Computed values

DFT (PBEsol) predicts that defect chalcopyrite ZnIn2Te4 has a formation energy per atom of -0.32 eV per atom. HSE06 hybrid DFT predicts that NaLi5Ga8Sb2Te12 (P1) has a calculated band-gap energy of 1.95 eV.